Calculated properties

| Crystal | Case | Method | Remark | Binding energy of the Co 2p3/2 photoemission line (zero at the Fermi level, calibrated using one measured line) [eV] |
|---|---|---|---|---|
| bare Co(0001) | surface Co atom (bonded to 9 Co, and to N of the adsorbate; 0.2 Å above the adsorbate-free surface's top heavy atom; one of 2 alike) beside the adsorbed product of the step SiMe3* → SiMe2* + Me* (earlier: SiMe3(NMe2) dissociates at its bond to NMe2), coverage 1.19 per nm² | PBEsol ΔSCF on r2SCAN+rVV10 geometries | its lab check passed, but had no case like this; its calibration, in a metal, may not carry over; the product may have lower forms; about the mean of a spin-split line | 778.24 |